Simulation summary

the reaction CH3C* + O* → CH2C* + OH* on Ru(10-15); optB88-vdW//rev-vdW-DF2 (remark: the same calculation in rev-vdW-DF2 missed its lab check); activation energy E<sub>a</sub> (reference: reactants adsorbed separately): 1.13 eV
amorphous In-Zn oxide (In:Zn = 1:3), O atom (bonded to 2 In and 2 Zn; 3.73 Å from the defect) at interstitial H (charge +1; as a hydroxyl; nearest metals Zn at 2.4 Å, Zn at 2.4 Å, Zn at 2.4 Å, In at 2.5 Å and In at 2.7 Å); r²SCAN (remark: not checked against measurements; a learned potential made the glass; without the cell's charged background, about 0.2 eV higher per unit of positive charge; with the core hole its sign may differ); initial-state O 1s binding energy relative to the average for oxygen in the defect-free film: -0.14 eV; initial-state chemical shift of the O 1s XPS binding energy from the same atom's defect-free value: 0.08 eV